4H-SiC (P63mc), K on C's site, on the 2b site with 4 Si neighbours at a mean 1.88 Å by r2SCAN meta-GGA (remark: a lower state may be missing; the spin is unsure) => K local moment for q = +2 (PAW sphere) 0.02 μB, K local moment for q = +1 (PAW sphere) 0.04 μB, K local moment for q = -1 (PAW sphere) 0.03 μB